First-principles data

r2SCAN meta-GGA predicts that a (101)-oriented Zr2N surface in P42/mnm, tetragonal has a surface energy of 2.31 J/m².
r2SCAN meta-GGA gives a (201)-oriented Na3Li4SrAg2Mg2Te8 surface in C2/m, monoclinic a surface energy of 0.32 J/m².
r2SCAN meta-GGA predicts that the (101) face of mariinskite (beryllium chromite) has a surface energy of 2.12 J/m².
r2SCAN meta-GGA predicts that a (0001)-oriented NaTa(BO3)2 surface in R-3, rhombohedral (remark: may be polar) has a surface energy of 1.13 J/m².
DFT (PBEsol) gives a (101)-oriented Fe4Ni5Al10 surface in I4/m, tetragonal (NSP calculation) a surface energy of 2.26 J/m².
r2SCAN meta-GGA gives a (101)-oriented OsBeSi surface in I4mm, tetragonal (remark: may be polar) a surface energy of 2.76 J/m².
r2SCAN meta-GGA predicts that a (201)-oriented Ba3TiO5 surface in P4/ncc, tetragonal (remark: perhaps lowered by a distortion) has a surface energy of 0.75 J/m².
r2SCAN meta-GGA gives a (011)-oriented Er2Pt9Ga3 surface in C2/c, monoclinic a surface energy of 1.66 J/m².
DFT (PBEsol) predicts that a (221)-oriented PdPt3Hg4 surface in P4/mmm, tetragonal has a surface energy of 1.20 J/m².
r2SCAN meta-GGA gives the (116) surface of Be11RhSe12 in C2 a surface energy of 0.32 J/m².
r2SCAN meta-GGA gives the (11-1) surface of CsAlAs2Se5 in P1 a surface energy of 0.22 J/m².
r2SCAN+rVV10 gives the (101) surface of NdScNi in Pnma (no spin) a surface energy of 1.24 J/m².
r2SCAN+rVV10 gives a (321)-oriented Tl2CdGeTe4 surface in I-42m, tetragonal a surface energy of 0.38 J/m².
r2SCAN+U predicts that a (011)-oriented NiAlBO4 surface in Pnma, orthorhombic has a surface energy of 1.58 J/m².
r2SCAN meta-GGA gives a (112)-oriented CaGdPt2 surface in P4/mmm, tetragonal a surface energy of 1.05 J/m².
r2SCAN meta-GGA predicts that a (151)-oriented AcSnGe surface in Cmcm, orthorhombic has a surface energy of 0.66 J/m².
r2SCAN meta-GGA predicts that a (301)-oriented ordered In0.2Al0.8N surface in P21, monoclinic has a surface energy of 2.25 J/m².
r2SCAN meta-GGA gives a (103)-oriented BeGeB2N4 surface in I-4, tetragonal (remark: may be polar) a surface energy of 2.83 J/m².
r2SCAN+U predicts that the (001) surface of Cu2Al2O5 in Pna21 has a surface energy of 1.34 J/m².
r2SCAN meta-GGA predicts that a (110)-oriented Na7EuBe8SiO4(AsO4)7 surface in I-4, tetragonal (remark: may be polar) has a surface energy of 1.08 J/m².
r2SCAN meta-GGA gives the (10-13) surface of ZrMoN2 in P63/mmc a surface energy of 1.27 J/m².
r2SCAN meta-GGA gives the (201) face of trihafnium tetranitride (Hf3N4) in Pnma, orthorhombic (remark: may be polar) a surface energy of 1.70 J/m².
r2SCAN meta-GGA gives a (001)-oriented ordered Mg0.5Zn0.5Se surface in P-4m2, tetragonal a surface energy of 0.54 J/m².
r2SCAN meta-GGA predicts that a (114)-oriented MgFe2Ir4Be surface in I41/amd, tetragonal has a surface energy of 2.65 J/m².